Formula; Symmetry; Method; Energy of formation [eV per atom]
MnSnVO6; #13; r2SCAN+U+rVV10; -2.11
MnNi3Si8; #221; r2SCAN; -0.31
NiGaTe2; #12; r2SCAN+rVV10; -0.27
Cd3RhO6; Ia-3; r2SCAN; -0.92